crystal; symmetry; system; theory; average electron effective mass [m_e]
tetragonal ordered Hf0.5Zr0.5O2; P-4m2; under uniaxial strain of +3% in the [110] direction, other dimensions fixed; vdW-DF2; 0.92